First-principles data

Nb2Mn3Si in P63/mmc / r2SCAN / formation energy: -0.31 eV/atom
SrNiSn in Pnma / r2SCAN / formation energy: -0.40 eV/atom
SrGa4O7 in C2/c / r2SCAN / formation energy: -2.30 eV/atom
AgIn2AsS2 in Cc / r2SCAN / formation energy: -0.49 eV/atom
K4GeSe4 in Pnma / r2SCAN+rVV10 / formation energy: -1.11 eV/atom
Hg2In2S in R-3m / r2SCAN / formation energy: -0.26 eV/atom
CaFeOSe in Pnma / r2SCAN / formation energy: -1.83 eV/atom
HfTi2O in C2/c / r2SCAN / formation energy: -1.47 eV/atom